DFT results

- RuIr6Ga (P4/mmm, No. 123), neutral interstitial B (B_i), 32-atom simulation cell, with respect to the elemental phases: LDA (remark: doubtful: it includes the strain energy of another functional's geometry) formation energy 0.18 eV